Calculated properties

* La2TiIr3Si4 (space group C222), substitutional As on the Si site (As_Si) (site 2 of 3), sublattice concentration 1/12: vdW-DF2 substitutional energy 0.50 eV